Computed values

At the DFT-PBEsol level, Ca1 Cr1 S4 in I4₁/amd shows a volume of 24 Å³/atom.